First-principles data

r2SCAN meta-GGA predicts that the Y-Mg-Au compound Y2Mg3Au2 (space group C2/m) has an atomic volume of 22.7 Å^3/atom.
r2SCAN meta-GGA predicts that La2YInO6 (lanthanum yttrium indium oxide) (space group P21/c) has an atomic volume of 14.7 Å^3/atom.
r2SCAN meta-GGA predicts that YZrSi2 (space group Amm2) has an atomic volume of 19.5 Å^3/atom.
r2SCAN meta-GGA predicts that CaScNpO6 (calcium scandium neptunium oxide) (space group P-31c) has an atomic volume of 14.1 Å^3/atom.